DFT results

When a (101̄2)-oriented ZrNiIr surface (space group P6₃/mmc) (NSP calculation) is calculated with DFT (r2SCAN), the E_surf is 2.29 J m⁻².